Computed values

S11SeTa4 (space group Pm); DFT-LDA (remark: doubtful: it includes the strain energy of another functional's geometry); ΔE_mix vs. P21/m TaSe3 and P21/m TaS3: -6.486 meV/atom
S3Se9Ta4 (space group Pm); PET-OMat-S (machine-learned potential) (remark: doubtful: it includes the strain energy of another functional's geometry); ΔE_mix vs. P21/m TaSe3 and P21/m TaS3: 5.268 meV/atom